Calculated properties

amorphous HfO2 film on amorphous InGa3Zn2O8, O atom (bonded to 1 H at 0.97 Å, 1 Zn at 2.02 Å, 1 In at 2.18 Å and 1 Hf at 2.30 Å; bonded to the added H; 0.1 Å into the amorphous InGa3Zn2O8 from the interface) at a Ga vacancy with added H (charge +1; spin moment 1 μB; 1.4 Å into the amorphous InGa3Zn2O8 from the interface) in a stack
functional: HSE06
remark: one small model of the interface; includes a wider rearrangement of the stack; atoms move off their sites; the passivant doesn't stay bonded at the defect
IAO atomic charge of oxygen in the electronic ground state: -0.86 e

amorphous SiO2 film on amorphous InGaZnO4, O atom (bonded to 1 N at 1.26 Å and 1 Zn at 2.10 Å with an angle of 108°; bonded to the added N; 1.7 Å into the amorphous InGaZnO4 from the interface) at an O vacancy with added N (charge +5; 0.9 Å into the amorphous InGaZnO4 from the interface) in a stack
functional: HSE06
remark: one small model of the interface; includes a wider rearrangement of the stack; an unsure alignment; atoms move off their sites
IAO atomic charge of oxygen in the electronic ground state: -0.48 e